According to MS1, La4Co2ZnCd2 (Pm) has a calculated band gap of 0.00 eV.

At the HSE06 level, Al1 C1 Cr1 Zr1 (P6̄m2) shows a calculated band gap of 0.00 eV.

According to r2SCAN, Co6 Ni1 Pd1 Pt1 (Cm) has a calculated band gap of 0.00 eV.

According to HSE06, the (110) surface of Co1 Hf1 Mo1 Ti1 (F4̄3m) (thickness t = 6.6 Å) has a calculated band gap of 0.00 eV.

According to HSE06, the (100) surface of PdAg2 (Pnma) (11.5 Å film) has a calculated band gap of 0.00 eV.

At the PBEsol level, O16 Ti7 W1 (P1) shows a calculated band gap of 0.00 eV.

According to r2SCAN+rVV10, the (010) surface of Ca2 Fe2 Ge2 N1 (C2/m) (thickness t = 3.9 Å) has a calculated band gap of 0.00 eV.

At the HSE06 level, the (0001) surface of Ga2 Pt2 Sc1 Zn2 (R3̄m) (thickness t = 13.8 Å) shows a calculated band gap of 0.00 eV.

At the HSEsol level, Pt1 Se6 Sn2 (R3̄) shows a calculated band gap of 1.31 eV.

According to HSEsol, As2 Ca1 Ge2 (R3̄m) has a calculated band gap of 0.00 eV.

According to HSE06, the (100) surface of Ba1 Pd1 Sr3 (I4mm) (thickness t = 12.1 Å) has a calculated band gap of 0.00 eV.

According to HSE06+D3, Hf2TeSeH2I2 (Pm) has a calculated band gap of 2.15 eV.

At the HSE06 level, the (110) surface of Ga2 Ge1 Te1 (I4̄2d) (thickness t = 8.4 Å) shows a calculated band gap of 1.17 eV.

At the HISS+SOC level, the (010) surface of Cd2 S2 Te1 Zn1 (Cm) (thickness t = 6.2 Å) shows a calculated band gap of 2.99 eV.

At the r2SCAN level, the (001) surface of F6 Sn1 Sr1 (Fm3̄m) (thickness t = 13.1 Å) shows a calculated band gap of 6.11 eV.

At the HSE06 level, the (101) surface of Hf5NbFe4 (P4/mmm) (9.2 Å film) shows a calculated band gap of 0.00 eV.